Calculations on NbTeSe in P3m1 with r²SCAN+rVV10 yield a volume-normalized absorption cross section of a small nanosphere in water (400–700 nm) of 16 μm²/μm³ and a volume-normalized absorption cross section of a small nanosphere in water (700–1350 nm) of 7.1 μm²/μm³.
With r²SCAN+rVV10, we obtain for BaCu2AlSe4 in I222 a volume-normalized absorption cross section of a small nanosphere in water (400–700 nm) of 3.2 μm²/μm³ and a volume-normalized absorption cross section of a small nanosphere in water (700–1350 nm) of 8.8 μm²/μm³.
Calculations on SrPd4Cu2Ga in R-3m with DFT-r2SCAN yield a volume-normalized absorption cross section of a small nanosphere in water (400–700 nm) of 23 μm²/μm³ and a volume-normalized absorption cross section of a small nanosphere in water (700–1350 nm) of 6.3 μm²/μm³.
With DFT-r2SCAN, we obtain for YCu11Al in C2/m a volume-normalized absorption cross section of a small nanosphere in water (400–700 nm) of 19 μm²/μm³ and a volume-normalized absorption cross section of a small nanosphere in water (700–1350 nm) of 2.7 μm²/μm³.
Calculations on Mg5Pd6In in Immm with DFT-r2SCAN yield a volume-normalized absorption cross section of a small nanosphere in water (400–700 nm) of 36 μm²/μm³ and a volume-normalized absorption cross section of a small nanosphere in water (700–1350 nm) of 2.5 μm²/μm³.
With DFT-r2SCAN, we obtain for Ce2CmO6 in P-3m1 a volume-normalized absorption cross section of a small nanosphere in water (400–700 nm) of 8.4 μm²/μm³ and a volume-normalized absorption cross section of a small nanosphere in water (700–1350 nm) of 1.2 μm²/μm³.
With DFT-r2SCAN, we obtain for WIr2 in Cmcm a volume-normalized absorption cross section of a small nanosphere in water (400–700 nm) of 7.2 μm²/μm³ and a volume-normalized absorption cross section of a small nanosphere in water (700–1350 nm) of 3.9 μm²/μm³.
With DFT-r2SCAN, we obtain for Hf3S in Cmcm a volume-normalized absorption cross section of a small nanosphere in water (400–700 nm) of 13 μm²/μm³ and a volume-normalized absorption cross section of a small nanosphere in water (700–1350 nm) of 4.5 μm²/μm³.
Calculations on BaPt2CuGa4 in R-3m with DFT-r2SCAN yield a volume-normalized absorption cross section of a small nanosphere in water (400–700 nm) of 25 μm²/μm³ and a volume-normalized absorption cross section of a small nanosphere in water (700–1350 nm) of 4.6 μm²/μm³.
With DFT-r2SCAN, we obtain for Sc8Ru2In in Imm2 a volume-normalized absorption cross section of a small nanosphere in water (400–700 nm) of 13 μm²/μm³ and a volume-normalized absorption cross section of a small nanosphere in water (700–1350 nm) of 4.8 μm²/μm³.
With DFT-r2SCAN, we obtain for MoFeNiPt in I-4m2 a volume-normalized absorption cross section of a small nanosphere in water (400–700 nm) of 8.2 μm²/μm³ and a volume-normalized absorption cross section of a small nanosphere in water (700–1350 nm) of 3.2 μm²/μm³.
With DFT-r2SCAN, we obtain for TiRhPdIn in I-4m2 a volume-normalized absorption cross section of a small nanosphere in water (400–700 nm) of 9.9 μm²/μm³ and a volume-normalized absorption cross section of a small nanosphere in water (700–1350 nm) of 4.2 μm²/μm³.
Calculations on Ca3Pt2Ge4 in C2/m with DFT-r2SCAN yield a volume-normalized absorption cross section of a small nanosphere in water (400–700 nm) of 17 μm²/μm³ and a volume-normalized absorption cross section of a small nanosphere in water (700–1350 nm) of 5.6 μm²/μm³.
Calculations on Bi2InTe4 in R-3m with r²SCAN+rVV10 yield a volume-normalized absorption cross section of a small nanosphere in water (400–700 nm) of 7.2 μm²/μm³ and a volume-normalized absorption cross section of a small nanosphere in water (700–1350 nm) of 2.4 μm²/μm³.
With DFT-r2SCAN, we obtain for SrCaAuSi3 in Fmmm a volume-normalized absorption cross section of a small nanosphere in water (400–700 nm) of 9.7 μm²/μm³ and a volume-normalized absorption cross section of a small nanosphere in water (700–1350 nm) of 6.4 μm²/μm³.
With DFT-r2SCAN, we obtain for TiMo3 in Immm a volume-normalized absorption cross section of a small nanosphere in water (400–700 nm) of 10 μm²/μm³ and a volume-normalized absorption cross section of a small nanosphere in water (700–1350 nm) of 3.2 μm²/μm³.
Calculations on Y5RhPd2 in Pbam with DFT-r2SCAN yield a volume-normalized absorption cross section of a small nanosphere in water (400–700 nm) of 22 μm²/μm³ and a volume-normalized absorption cross section of a small nanosphere in water (700–1350 nm) of 6.0 μm²/μm³.
Calculations on Hf3AsP2 in P63/mmc with DFT-r2SCAN yield a volume-normalized absorption cross section of a small nanosphere in water (400–700 nm) of 23 μm²/μm³ and a volume-normalized absorption cross section of a small nanosphere in water (700–1350 nm) of 5.1 μm²/μm³.
With DFT-r2SCAN, we obtain for HfCu2Al5 in I4/mmm a volume-normalized absorption cross section of a small nanosphere in water (400–700 nm) of 10 μm²/μm³ and a volume-normalized absorption cross section of a small nanosphere in water (700–1350 nm) of 4.9 μm²/μm³.
With DFT-r2SCAN, we obtain for Sc4P3Se in Cmmm a volume-normalized absorption cross section of a small nanosphere in water (400–700 nm) of 12 μm²/μm³ and a volume-normalized absorption cross section of a small nanosphere in water (700–1350 nm) of 8.9 μm²/μm³.
With DFT-r2SCAN, we obtain for Mo3Re2C in P4132 a volume-normalized absorption cross section of a small nanosphere in water (400–700 nm) of 9.8 μm²/μm³ and a volume-normalized absorption cross section of a small nanosphere in water (700–1350 nm) of 3.0 μm²/μm³.
With DFT-r2SCAN, we obtain for Pd6AuSb in P4/mmm a volume-normalized absorption cross section of a small nanosphere in water (400–700 nm) of 17 μm²/μm³ and a volume-normalized absorption cross section of a small nanosphere in water (700–1350 nm) of 4.4 μm²/μm³.
With DFT-r2SCAN, we obtain for Zr2TcRu in Fm-3m a volume-normalized absorption cross section of a small nanosphere in water (400–700 nm) of 7.5 μm²/μm³ and a volume-normalized absorption cross section of a small nanosphere in water (700–1350 nm) of 6.7 μm²/μm³.
With DFT-r2SCAN, we obtain for CaNi2SiP in I4mm a volume-normalized absorption cross section of a small nanosphere in water (400–700 nm) of 20 μm²/μm³ and a volume-normalized absorption cross section of a small nanosphere in water (700–1350 nm) of 8.4 μm²/μm³.
With DFT-r2SCAN, we obtain for Mo3Rh4 in Immm a volume-normalized absorption cross section of a small nanosphere in water (400–700 nm) of 7.1 μm²/μm³ and a volume-normalized absorption cross section of a small nanosphere in water (700–1350 nm) of 2.6 μm²/μm³.
With DFT-r2SCAN, we obtain for Zr2VPd in P4/mmm a volume-normalized absorption cross section of a small nanosphere in water (400–700 nm) of 14 μm²/μm³ and a volume-normalized absorption cross section of a small nanosphere in water (700–1350 nm) of 4.5 μm²/μm³.
Calculations on SmCoC2 in Amm2 with DFT-r2SCAN yield a volume-normalized absorption cross section of a small nanosphere in water (400–700 nm) of 13 μm²/μm³ and a volume-normalized absorption cross section of a small nanosphere in water (700–1350 nm) of 7.6 μm²/μm³.
Calculations on Sr3Pd4Al4 in Immm with DFT-r2SCAN yield a volume-normalized absorption cross section of a small nanosphere in water (400–700 nm) of 25 μm²/μm³ and a volume-normalized absorption cross section of a small nanosphere in water (700–1350 nm) of 6.2 μm²/μm³.
Calculations on Ta2Cu3Ge in P63/mmc with DFT-r2SCAN yield a volume-normalized absorption cross section of a small nanosphere in water (400–700 nm) of 16 μm²/μm³ and a volume-normalized absorption cross section of a small nanosphere in water (700–1350 nm) of 4.1 μm²/μm³.
With DFT-r2SCAN, we obtain for Sr2Ag3Al in Cm a volume-normalized absorption cross section of a small nanosphere in water (400–700 nm) of 29 μm²/μm³ and a volume-normalized absorption cross section of a small nanosphere in water (700–1350 nm) of 5.3 μm²/μm³.
With DFT-r2SCAN, we obtain for Ag4Sb in I4/m a volume-normalized absorption cross section of a small nanosphere in water (400–700 nm) of 17 μm²/μm³ and a volume-normalized absorption cross section of a small nanosphere in water (700–1350 nm) of 4.1 μm²/μm³.
Calculations on Mg2Au6Ga in P42/mnm with DFT-r2SCAN yield a volume-normalized absorption cross section of a small nanosphere in water (400–700 nm) of 18 μm²/μm³ and a volume-normalized absorption cross section of a small nanosphere in water (700–1350 nm) of 2.0 μm²/μm³.